First-principles data

When HfTiSnC in P6₃mc, hexagonal is calculated with DFT-r2SCAN, the electronic DOS at the Fermi energy is 0.40 per eV per atom.

We ran DFT-r2SCAN on Y₄CoIr in C2/c, monoclinic and found that its electronic DOS at the Fermi energy is 0.55 per eV per atom.

We ran DFT-r2SCAN on LaYCr₂C₃ in Cm, monoclinic and found that its electronic DOS at the Fermi energy is 0.48 per eV per atom.

When Pd2Si in P-62m is calculated with DFT-r2SCAN, the electronic DOS at the Fermi energy is 0.19 per eV per atom.

When Y2SeS in R3m is calculated with DFT-r2SCAN, the electronic DOS at the Fermi energy is 0.12 per eV per atom.

When LiCeZr2N4 in Cmcm is calculated with DFT-r2SCAN, the electronic DOS at the Fermi energy is 0.40 per eV per atom.

We ran DFT-r2SCAN on Sc2Fe2B2C in C2/m and found that its electronic DOS at the Fermi energy is 0.40 per eV per atom.

When Ti3V in Cmcm is calculated with DFT-r2SCAN, the electronic DOS at the Fermi energy is 0.95 per eV per atom.

We ran DFT-r2SCAN on SrAu₂GaAl in P4/nmm, tetragonal and found that its electronic DOS at the Fermi energy is 0.42 per eV per atom.

We ran DFT-r2SCAN on MgZr₃ in Pmmn, orthorhombic and found that its electronic DOS at the Fermi energy is 0.83 per eV per atom.

We ran DFT-r2SCAN on Sc₄NiPdCu₂ in R3̄m, rhombohedral and found that its electronic DOS at the Fermi energy is 0.72 per eV per atom.

When ordered Ba₀.₅Sr₀.₅PdP in P3̄m1, trigonal is calculated with DFT-r2SCAN, the electronic DOS at the Fermi energy is 0.50 per eV per atom.

We ran DFT-r2SCAN on CaRuZn₃ in Cmcm, orthorhombic and found that its electronic DOS at the Fermi energy is 0.44 per eV per atom.

We ran DFT-r2SCAN on La4NiPd3 in Pmm2 and found that its electronic DOS at the Fermi energy is 0.70 per eV per atom.

We ran DFT-r2SCAN on Y3ZrCu4 in P4/mmm and found that its electronic DOS at the Fermi energy is 0.54 per eV per atom.

We ran DFT-r2SCAN on Nb2Cr4Ga3C3 in C2/c and found that its electronic DOS at the Fermi energy is 0.62 per eV per atom.

When Mn₆AlGe in P4/mmm, tetragonal is calculated with DFT-r2SCAN, the electronic DOS at the Fermi energy is 0.48 per eV per atom.

When Au₃InBi in P2₁/m, monoclinic is calculated with DFT-r2SCAN, the electronic DOS at the Fermi energy is 0.38 per eV per atom.

We ran DFT-r2SCAN on ZrTa₅Mo₆ in Immm, orthorhombic and found that its electronic DOS at the Fermi energy is 0.80 per eV per atom.

We ran DFT-r2SCAN on Fe₃Co₄Pt in P4/mmm, tetragonal and found that its electronic DOS at the Fermi energy is 0.54 per eV per atom.

When TiNb₂Rh₉ in P4/mmm, tetragonal is calculated with DFT-r2SCAN, the electronic DOS at the Fermi energy is 0.53 per eV per atom.

We ran DFT-r2SCAN on Mn₄GaGeC₂ in P6̄m2, hexagonal and found that its electronic DOS at the Fermi energy is 0.27 per eV per atom.

When Ba2Tb2Co4O11 in P2 is calculated with r2SCAN+U, the electronic DOS at the Fermi energy is 0.081 per eV per atom.

When VFeRh2 in P4/mmm is calculated with DFT-r2SCAN, the electronic DOS at the Fermi energy is 0.72 per eV per atom.

We ran DFT-r2SCAN on Mg6Rh5Ir in Immm and found that its electronic DOS at the Fermi energy is 0.48 per eV per atom.

When V₆MnRu in Amm2, orthorhombic is calculated with DFT-r2SCAN, the electronic DOS at the Fermi energy is 0.78 per eV per atom.

When Zr₅Ga₂Ge in I4/mcm, tetragonal is calculated with DFT-r2SCAN, the electronic DOS at the Fermi energy is 0.68 per eV per atom.

When Y₂Rh₃IrGa₄ in P4̄m2, tetragonal is calculated with DFT-r2SCAN, the electronic DOS at the Fermi energy is 0.43 per eV per atom.

We ran DFT-r2SCAN on Mg₂Ga in Cmcm, orthorhombic and found that its electronic DOS at the Fermi energy is 0.34 per eV per atom.

When LaCo4Sb12 in Im-3 is calculated with DFT-r2SCAN, the electronic DOS at the Fermi energy is 0.36 per eV per atom.

When Mg₃Pt₄Cu in P4/mmm, tetragonal is calculated with DFT-r2SCAN, the electronic DOS at the Fermi energy is 0.24 per eV per atom.

When Pd₇GaTe₂ in I4/mmm, tetragonal is calculated with DFT-r2SCAN, the electronic DOS at the Fermi energy is 0.46 per eV per atom.